Simulation summary

Ge3SSeTe [P3m1, trigonal], neutral tellurium antisite on the selenium site, 24-atom simulation cell, with respect to the elemental phases / LAK (remark: doubtful: it includes the strain energy of another functional's geometry) / defect formation enthalpy ΔH_f: 0.79 eV
Ga2Al2BiAs3 [Fmm2] / PBE / CBM effective mass: 0.03 m₀